Simulation summary

rutile TiO2, Rh replacing Ti, total magnetic moment 1 μB for q = 0 and 0 μB for q = -1 by r2SCAN (remark: depends on the cell's size; such barriers missed their lab check, and real ones can be far lower) → classical e⁻ capture barrier (CCD curve crossing, q_initial = 0) 0.40 eV, nonradiative electron capture barrier in the Marcus approximation, charge state 0 before capture 0.39 eV